First-principles data

| Crystal | Space group | Case | Method | Substitution energy E$_{sub}$ [eV] |
|---|---|---|---|---|
| tetragonal Ba$_{2}$CaMg$_{3}$ intermetallic | P4/mmm, no. 123 | substitutional La on the Ca site (La$_\text{Ca}$), 1 of 4 replaced | PBEsol | 0.0 |